Simulation summary

We ran CCSD(T)//ωB97X-D3(BJ) on gas-phase dissociative attachment (e + MgI(NH2) → NH2 + MgI⁻) (remark: not checked against measurements) and found that its minimum energy thermochemically required for the reaction at 0 K is 1.79 eV. We ran B2GP-PLYP-D3(BJ)//ωB97X-D3(BJ) on the gas-phase dissociative ionization e⁻ + SnH2Et → SnH2⁺ (as loosely held pieces) + C2H5 + 2 e⁻ (remark: not checked against measurements) and found that its minimum energy thermochemically required for the reaction at 0 K is 9.14 eV.